Task: estimate the RPBE-D3//r²SCAN+rVV10 result for HfCl4 adsorbed on α-quartz SiO2(0001) with 9.7 F per nm² (coverage 0.70 per nm², intact) (remark: not checked against measurements).
Answer: adsorption energy (negative if bound) -0.28 eV